At the PBE level, NbO4Y [No. 44] (remark: doubtful) shows a hole mass (harmonic mean over directions) of 4.871 m_e. According to TASK, GaIn2P3 [No. 119] ((110) biaxial strain, ε = -3%) has a hole mass (harmonic mean over directions) of 0.237 m_e. At the MS2 level, a sheet of Zr2Se3S (-3% biaxial strain in its plane) shows a hole mass (harmonic mean over directions) of 0.191 m_e, an energy relative to the unstrained cell of 22.14 meV/atom and a mean in-plane stress, positive in tension of -2.904 N/m. At the PW91 level, BaCu2O2 [No. 141] shows a hole mass (harmonic mean over directions) of 0.923 m_e.